Computed values

Formula, Symmetry, Theory, Magnetic moment per atom [μ_B/atom]
monoclinic RbNaFe2O4, Pc, GGA-PBE, 0.0